At the DFT (r2SCAN) level, a Ga atom (bonded to 4 O at 1.82 to 1.88 Å) (the lower in coupling of 2 such) in a-InGaZnO4 obtained at a quenching rate of 3 K ps⁻¹ (defect-free, melt-quenched sample 6) (remark: such values missed their lab check; a learned potential made the glass; the sign means little, as η is near 1) shows a quadrupole interaction constant C_Q of the ⁷¹Ga nucleus of 10.6 MHz and a quadrupolar asymmetry parameter η_Q of 0.94.

According to RPBE//r2SCAN+rVV10, the reaction SiH3CH3(g) → SiH2CH3* + H* (dissociative adsorption; SiH2CH3 goes to the Ge atom and H to the Si atom) at the two atoms of one dimer (bare Si and bare Ge) on clean, fully strained Si0.5Ge0.5(001)-2×1, lattice-matched in plane to Si (strain −2.0%) (periodic surface cell, 2.36 nm²) (remark: not checked against measurements; one random arrangement of the alloy) has an adsorption energy prior to reaction, negative for binding of 0.10 eV and an E(product) − E(separated reactants) of -1.13 eV.

At the RPBE on rescaled rev-vdW-DF2 geometries level, a single substitutional C impurity in the surface plane of Ti(0001) (C shifts off the site during geometry optimization) (remark: the same calculation in rev-vdW-DF2 missed its lab check on pure metals; magnetic, but relaxed without spin) shows a substitutional defect formation energy (μ_C from gaseous CH4 minus 2 H2, μ_Ti from bulk solid Ti) of 1.11 eV.

According to rev-vdW-DF2//r2SCAN+rVV10, the etch step (*O)3SiF + Cl2(g) → (*O)2SiClF + *OCl (Cl2 breaking the Si-O back bond) on a-SiO2 with an areal fluorine density of 4.1×10¹⁴ cm⁻² (initial first coordination shell of one Si: F at 1.56 Å and O at 1.61, 1.62, 1.63 Å, in-plane cell area 1.45 nm²) (remark: r2SCAN+rVV10 missed its lab check on barriers; a lower path may exist; a spin crossing wasn't calculated; one patch of a glass that a learned potential made; one site of one small amorphous model; the surface is metastable, as it has a lower form) has an intrinsic activation energy (relative to the adsorbed reactant) of 3.25 eV, a transition-state energy relative to the separated reactants of 2.95 eV, an activation energy of the reverse reaction of 2.69 eV and an overall energy barrier (largest energy rise from any state to any later state) of 3.25 eV.